We ran rev-vdW-DF2//r2SCAN+rVV10 on SiI$_4$ adsorbed on OH-terminated amorphous SiO$_2$ (4.1 OH nm⁻²) (non-dissociative adsorption, θ = 0.69 nm⁻²) (remark: the same calculation in r2SCAN+rVV10 missed its lab check; one small patch, and a learned potential made the glass; the surface is metastable, as it has a lower form) and found that its adsorbate binding energy E$_b$ (more negative = stronger binding) is -0.69 eV.

We ran a collision-limit estimate on r2SCAN-D4//PBE0-D3(BJ) on the gas-phase reaction Si(NMe2)3(hfac) → Si(NMe2)3 + hfac (hfac: hexafluoroacetylacetonato) (remark: not checked against measurements) and found that its log10 of the upper limit to the high-pressure-limit rate constant (s⁻¹) at 200 °C is -26.2, its log10 of the upper limit to the high-pressure-limit rate constant (s⁻¹) at 300 °C is -17.8 and its log10 of the upper limit to the high-pressure-limit rate constant (s⁻¹) at 400 °C is -11.8.

We ran LDA on r2SCAN+rVV10 geometries on a freestanding Hf$_{0.5}$Zr$_{0.5}$O$_2$ membrane with (011) faces and 8 cation layers, derived from the polar oIII polymorph (Pca2_1) (polar axis c, Hf and Zr in alternate planes, at -3% biaxial strain, with 1 × (OH⁻ added on the positive face and H⁺ added on the negative face) per 35 Å² cell) (remark: not checked against measurements) and found that its surface energy γ (mean of both faces, relative to the equally strained crystal and free H2O at 0 K) is 1.24 J m⁻², its energy relative to the bulk monoclinic (P21/c) phase without strain and free H2O at 0 K is 414.9 meV per cation and its E$_{rel}$ of the parent bulk at equal strain (ref. unstrained bulk m-phase, P21/c) is 75.0 meV per cation.

When a Ga atom (bonded to 5 O; 2.72 Å from the defect) at interstitial H (charge +1; as a hydroxyl; nearest metals Ga at 2.4 Å, Ga at 2.4 Å, Ga at 2.7 Å, Ga at 2.7 Å and Ga at 2.7 Å) in Ga$_2$O$_3$ with an amorphous structure is calculated with r2SCAN (remark: not checked against measurements; a learned potential made the glass; without the cell's charged background, about 0.2 eV higher per unit of positive charge; with the core hole its sign may differ), the initial-state Ga 1s binding energy relative to the average for gallium in the defect-free film is -0.07 eV and the ΔE$_B$(Ga 1s, initial state) with respect to the same site in the defect-free cell is 0.47 eV.